Computed values

1. the reaction RhO(hfac)* → RhO* + hfac* on Rh(111), hfac: hexafluoroacetylacetonate: rev-vdW-DF2 Rh-O bond length in the transition state (breaking bond) 2.41 Å, transition-state imaginary-mode wavenumber with immobile slab atoms, sign dropped 44 cm⁻¹, net adsorbate charge at the transition state from Bader analysis -1.38 e, ZPE correction to the forward barrier -0.05 eV